Calculated properties

SCAN gives Hf2FeIn [P4/mmm] (remark: doubtful) an average Fermi velocity of 2.844 10⁵ m/s.